DFT results

r2SCAN meta-GGA gives rhombohedral Al7Au2Sr3 (R-3m, #166) a NN Au–Al separation of 2.65 Å, a distance between nearest aluminum atoms of 2.83 Å, a NN Sr–Au separation of 3.34 Å and a NN Sr–Al separation of 3.39 Å. r2SCAN meta-GGA gives monoclinic Au2Pd2Sc (C2/m, #12) a NN Sc–Pd separation of 2.80 Å and a NN Pd–Au separation of 2.84 Å.